Calculated properties

* monoclinic Si₂SeO₃ in C2, #5: rSCAN (remark: doubtful: it includes the strain energy of another functional's geometry) E_mix (ref. SiO₂ and SiSe₂, both I-42d) 90.92 meV/atom